Simulation summary

DD-PBE0 on HSE06 geometries gives a substitutional Ag impurity adjacent to H in an interstitial position in silicon (charge -1, spin 1/2, about Cs symmetry, nucleus: Si with 3 Si at 2.31 to 2.32 Å and 1 Ag at 2.36 Å, 4.08 Å from the atom with the most spin) (remark: not fully relaxed; rough, as it's sensitive to the k-mesh; the isotropic part lacks core polarization) a ²⁹Si isotropic hyperfine coupling constant of 10.8 MHz and a ²⁹Si anisotropic HFCC A_aniso (A∥ = A_iso + 2A_aniso) of -0.63 MHz.